First-principles data

With r2SCAN+rVV10, we obtain for TlCl (space group Pnma) a theoretical density of 6.73 g/cm³, an energy above the lowest-energy combination of other phases of 18 meV atom⁻¹ and an E_coh of 3.01 eV atom⁻¹. When TlCl (CsCl type (B2), Pm-3m) is measured, the density is 7 g/cm³. When TlCl (Pm-3m) is measured, the cohesive energy is 2.6 eV per atom. Calculations on Y3GeC (space group Pnma) with GGA-PBEsol yield a theoretical density of 5.40 g/cm³, an energy above the lowest-energy combination of other phases of 18 meV atom⁻¹ and a DOS at EF of 0.80 per eV per atom. Calculations on YCa15TlSi7O32 (space group Pm) with PBE0 yield a theoretical density of 3.39 g/cm³ and an energy above the lowest-energy combination of other phases of 25 meV atom⁻¹. Calculations on Al5LiSb5I (space group Pmn21) with r2SCAN+rVV10 yield a theoretical density of 4.10 g/cm³, an energy above the lowest-energy combination of other phases of 49 meV atom⁻¹ and an E_coh of 3.36 eV atom⁻¹. With r²SCAN, we obtain for Na2Si25C24H15I (space group P1) a theoretical density of 2.37 g/cm³ and an energy above the lowest-energy combination of other phases of 47 meV atom⁻¹. With r²SCAN, we obtain for Mn2ZrO6 (space group Pbcn) a theoretical density of 5.59 g/cm³, an energy above the lowest-energy combination of other phases of 14 meV atom⁻¹ and an E_coh of 5.82 eV atom⁻¹. With r²SCAN, we obtain for In3AlO6 (space group Pnma) a theoretical density of 6.13 g/cm³, an energy above the lowest-energy combination of other phases of 73 meV atom⁻¹ and an E_coh of 4.93 eV atom⁻¹. Calculations on AlMg2Sr2LiN4 (space group P21/c) with r²SCAN yield a theoretical density of 3.83 g/cm³, an energy above the lowest-energy combination of other phases of 29 meV atom⁻¹ and an E_coh of 4.10 eV atom⁻¹. With r2SCAN+U, we obtain for FeMg3O4 (space group Pm-3m) a theoretical density of 4.19 g/cm³ and an energy above the lowest-energy combination of other phases of 19 meV atom⁻¹. With r²SCAN, we obtain for Sn2Ba5O9 (space group C2) a theoretical density of 6.48 g/cm³, an energy above the lowest-energy combination of other phases of 10 meV atom⁻¹ and an E_coh of 5.26 eV atom⁻¹. With r²SCAN, we obtain for ordered Ga0.5Al0.5P (space group Pna21) a theoretical density of 3.22 g/cm³, an energy above the lowest-energy combination of other phases of 11 meV atom⁻¹ and an E_coh of 3.92 eV atom⁻¹. Calculations on Ti3BN (space group P21/m) with r²SCAN yield a theoretical density of 4.79 g/cm³, an energy above the lowest-energy combination of other phases of 16 meV atom⁻¹, an E_coh of 6.21 eV atom⁻¹ and a DOS at EF of 0.58 per eV per atom. With r²SCAN, we obtain for Cu4Ti3O8 (space group R-3m) a theoretical density of 4.96 g/cm³, an energy above the lowest-energy combination of other phases of 98 meV atom⁻¹ and an E_coh of 5.59 eV atom⁻¹. Calculations on AlFe6Mn (space group Cmmm) with r²SCAN yield a theoretical density of 7.24 g/cm³, an energy above the lowest-energy combination of other phases of 71 meV atom⁻¹, an E_coh of 4.38 eV atom⁻¹ and a DOS at EF of 0.46 per eV per atom. Calculations on CuZnP (space group F-43m) with GGA-PBEsol yield a theoretical density of 6.08 g/cm³, an energy above the lowest-energy combination of other phases of 74 meV atom⁻¹ and a DOS at EF of 0.05 per eV per atom. Calculations on NiLaSi2 (space group Cmcm) with r²SCAN yield a theoretical density of 5.85 g/cm³, an energy above the lowest-energy combination of other phases of -25 meV atom⁻¹, an E_coh of 5.31 eV atom⁻¹ and a DOS at EF of 0.41 per eV per atom.